First-principles data

r²SCAN run on Zr5Ru4Rh (space group P4/mmm) finished: elastic constant C11 = 329 GPa, elastic constant C12 = 120 GPa, elastic constant C13 = 121 GPa, elastic constant C33 = 325 GPa, elastic constant C44 = 63.6 GPa, elastic constant C66 = 64.0 GPa
r2SCAN+rVV10 run on La₆SiSb₂S₃ (space group C2/m, no. 12) finished: elastic constant C11 = 149 GPa, elastic constant C12 = 26.3 GPa, elastic constant C13 = 25.4 GPa, elastic constant C22 = 119 GPa, elastic constant C23 = 63.8 GPa, elastic constant C33 = 115 GPa
r²SCAN run on Hf₂C (space group R-3m, no. 166) finished: elastic constant C11 = 293 GPa, elastic constant C12 = 72.4 GPa, elastic constant C13 = 70.2 GPa, elastic constant C33 = 257 GPa, elastic constant C44 = 32.2 GPa, elastic constant C14 = -36.7 GPa
r2SCAN+U run on SrMn(SeO4)2 (space group R-3) finished: elastic constant C15 = 1.2 GPa
r²SCAN run on CrCo₃N₄ (space group I-42m, no. 121) finished: elastic constant C11 = 205 GPa, elastic constant C12 = 148 GPa, elastic constant C13 = 148 GPa, elastic constant C33 = 220 GPa, elastic constant C44 = 77.8 GPa, elastic constant C66 = 72.7 GPa
r2SCAN+U run on CuNiAlF6 (space group P-31c) finished: elastic constant C11 = 138 GPa, elastic constant C12 = 89.9 GPa, elastic constant C13 = 47.1 GPa, elastic constant C33 = 67.5 GPa, elastic constant C44 = 3.6 GPa, elastic constant C15 = -0.3 GPa
r²SCAN run on Sc6Ir5Cu (space group Immm) finished: elastic constant C44 = 79.3 GPa, elastic constant C55 = 26.1 GPa, elastic constant C66 = 78.5 GPa
r²SCAN run on GaZn₃Pt₂Ca₂ (space group Cm, no. 8) finished: elastic constant C11 = 74.5 GPa, elastic constant C12 = 37.7 GPa, elastic constant C13 = 21.5 GPa, elastic constant C22 = 118 GPa, elastic constant C23 = 77.8 GPa, elastic constant C33 = 79.2 GPa
r²SCAN run on Co₂NbTi (space group P4/mmm, no. 123) finished: elastic constant C11 = 281 GPa, elastic constant C12 = 118 GPa, elastic constant C13 = 134 GPa, elastic constant C33 = 276 GPa, elastic constant C44 = 84.2 GPa, elastic constant C66 = 78.5 GPa
r²SCAN run on Sn₃Au₃Ag (space group R-3, no. 148) finished: elastic constant C15 = -5.5 GPa
r²SCAN run on Pd6Cu5In (space group Cmmm) finished: elastic constant C11 = 270 GPa, elastic constant C12 = 76.8 GPa, elastic constant C13 = 153 GPa, elastic constant C22 = 270 GPa, elastic constant C23 = 152 GPa, elastic constant C33 = 194 GPa
r²SCAN run on Rb₃NpO₄(OH)₂·H₂O (space group P2₁/c, no. 14) finished: elastic constant C44 = 9.9 GPa, elastic constant C55 = 9.3 GPa, elastic constant C66 = 11.6 GPa, elastic constant C15 = -0.7 GPa, elastic constant C25 = 1.1 GPa, elastic constant C35 = 1.9 GPa
r2SCAN+rVV10 run on TeS2 (space group C2) finished: elastic constant C46 = -9.4 GPa
r²SCAN run on Al₂ZnPt₄Mg (space group R-3m, no. 166) (remark: elastically unstable) finished: elastic constant C11 = 262 GPa, elastic constant C12 = 164 GPa, elastic constant C13 = 125 GPa, elastic constant C33 = 296 GPa, elastic constant C44 = 12.4 GPa, elastic constant C14 = -52.3 GPa
r²SCAN run on NiScB₃ (space group Cmcm, no. 63) finished: elastic constant C11 = 377 GPa, elastic constant C12 = 96.6 GPa, elastic constant C13 = 88.3 GPa, elastic constant C22 = 533 GPa, elastic constant C23 = 79.7 GPa, elastic constant C33 = 512 GPa
r²SCAN run on UBN (space group Cmcm, no. 63) finished: elastic constant C11 = 347 GPa, elastic constant C12 = 104 GPa, elastic constant C13 = 128 GPa, elastic constant C22 = 460 GPa, elastic constant C23 = 50.7 GPa, elastic constant C33 = 352 GPa
r²SCAN run on SrYO(BO3) (space group Pnma) finished: elastic constant C44 = 29.4 GPa, elastic constant C55 = 78.4 GPa, elastic constant C66 = 33.1 GPa
r²SCAN run on Y₁₁La₅O₂₄ (space group P1, no. 1) finished: elastic constant C24 = 0.6 GPa, elastic constant C25 = 0.4 GPa, elastic constant C26 = -7.5 GPa, elastic constant C34 = 0.4 GPa, elastic constant C35 = 0.1 GPa, elastic constant C36 = 10.2 GPa
r²SCAN run on Zn₂AgSr₂ (space group C2/m, no. 12) finished: elastic constant C46 = 1.3 GPa
r²SCAN run on U₂CoS₅ (space group C2/c, no. 15) finished: elastic constant C11 = 116 GPa, elastic constant C12 = 61.2 GPa, elastic constant C13 = 61.5 GPa, elastic constant C22 = 88.8 GPa, elastic constant C23 = 62.5 GPa, elastic constant C33 = 131 GPa
r²SCAN run on BaSiF6 (space group Fm-3m) finished: elastic constant C11 = 122 GPa, elastic constant C12 = 11.6 GPa, elastic constant C44 = 5.1 GPa
r2SCAN+U run on MoCsP₂O₇ (space group P2₁/c, no. 14) finished: elastic constant C46 = -0.9 GPa
r²SCAN run on YAg(SO4)2 (space group P21/m) finished: elastic constant C11 = 81.3 GPa, elastic constant C12 = 33.4 GPa, elastic constant C13 = 25.6 GPa, elastic constant C22 = 151 GPa, elastic constant C23 = 48.5 GPa, elastic constant C33 = 47.0 GPa
r2SCAN+rVV10 run on Zr2TaTe6 (space group C2/m) finished: elastic constant C44 = 24.7 GPa, elastic constant C55 = 18.6 GPa, elastic constant C66 = 22.9 GPa, elastic constant C15 = 2.1 GPa, elastic constant C25 = 6.0 GPa, elastic constant C35 = 13.0 GPa